DFT results

compound	case	method	remark	Pt 4f7/2 core-level binding energy (CLBE, Fermi-level reference, aligned to one measured peak) [eV]	Pt 4f7/2 CLS relative to the substrate component [eV]
adsorbate-free Pt(111)	surface Pt atom (bonded to H and 9 Pt; level with the adsorbate-free surface's top heavy atom; one of 4 alike) beside the adsorbed product of the step H2 → H* + H* (H2 dissociates at a bond to H), coverage 0.94 × 10¹⁴ cm⁻²	RPBE ΔSCF on r²SCAN+rVV10 geometries	the program warned about the relaxation's electronic state; the product may have lower forms	70.83	-0.23